DFT results

We ran r2SCAN on cubic MgCr$_4$Se$_8$ (F$\bar{4}$3m) (at 300 K) and found that its third-order force as a percentage of the second-order force for classical thermal displacements is 20, its percentage contribution of four-phonon processes to the scattering of heat-carrying phonons is 9 and its coherences' conductivity κ$_C$ as a percentage of total lattice thermal conductivity is 4.
When rhombohedral Sr$_3$ScCrO$_6$ (R$\bar{3}$c) is calculated with r2SCAN+U (remark: without LO-TO splitting), the top zone-centre optical mode is 621 cm⁻¹.
When electrons in 1T-HfTe2 (P-3m1) is calculated with r2SCAN + SOC (remark: The undoped crystal's own electrons and holes change the coefficient by 10 μV/K or more up to 10²¹ per cm³ at 300 K, up to 10²¹ at 600 K and up to 10²¹ at 900 K, and the second set's often at heavier doping and lower temperature too. Those values hang on the overlap, and on giving electrons and holes the same relaxation time. r2SCAN can close a real gap. HSE06 gives these bands no gap), the absolute Seebeck coefficient S(T = 300 K) at doping level N = 1e+18 cm⁻³ is -23 μV/K, the absolute Seebeck coefficient S(T = 300 K) at doping level N = 1e+19 cm⁻³ is -23 μV/K, the absolute Seebeck coefficient S(T = 300 K) at doping level N = 1e+20 cm⁻³ is -25 μV/K and the absolute Seebeck coefficient S(T = 300 K) at doping level N = 1e+21 cm⁻³ is -33 μV/K.
When Cs2SO4 (Pnma) is measured, the refractive index is 1.5644 (orthorhombic). We ran r2SCAN on β-cesium sulphate and found that its ε$_{inf}$ is 2.47, its ionic contribution to the dielectric constant is 4.20, its refractive index is 1.57, its birefringence δ is 0.006, its normal-incidence reflectivity from ε$_∞$ is 0.049 and its electronic polarisability is 11.1 Å³ per formula unit.